Simulation summary

baddeleyite-type HfO<sub>2</sub>, H<sub>i</sub>-F<sub>i</sub> complex, N↑ − N↓ equivalent to 1 μB at q = -1 and 0 μB at q = -2, higher-lying local minimum at q = -1 by DD-r2SCAN + one-dimensional multiphonon theory with HSE06 coupling (remark: one charge is never the lowest (negative U); the pair isn't bound at some charges; depends on where the coupling is taken; such values missed their lab check badly, and real capture can be far faster) → direct multiphonon electron capture cross-section at 300 K, charge state -1 1.5e-20 cm²